DFT results

When NiTe₂O₅ [Pnma] is calculated with r2SCAN+U, the net magnetic moment μ is 0.00 μB/atom.
When YNi₄Ge₂ [P4₂/mnm] is calculated with DFT-r2SCAN, the net magnetic moment μ is 0.00 μB/atom.
We ran DFT-r2SCAN on Nb₂Te₄O₁₃ [P1̄] and found that its net magnetic moment μ is 0.00 μB/atom.
We ran revTPSS on Cu₈Ge [I4/mmm] and found that its net magnetic moment μ is 0.00 μB/atom.
We ran r2SCAN+rVV10 on Na₂MnSnS₄ [C2] and found that its net magnetic moment μ is 0.00 μB/atom.
When ZnAlSbTe [Pmm2] is calculated with r2SCAN+rVV10, the net magnetic moment μ is 0.00 μB/atom.
We ran DFT-r2SCAN on ZnFeGaO₄ [Imma] and found that its net magnetic moment μ is 0.00 μB/atom.
When Zr₃AlC [P4/mbm] is calculated with DFT-r2SCAN, the net magnetic moment μ is 0.00 μB/atom.